DFT results

With r2SCAN+rVV10, we obtain for Ag2ZnIBr3 (space group R-3m) an E_form of -0.59 eV atom⁻¹.
Calculations on CaTiB2O6 (space group C2/c) with r²SCAN yield an E_form of -3.00 eV atom⁻¹.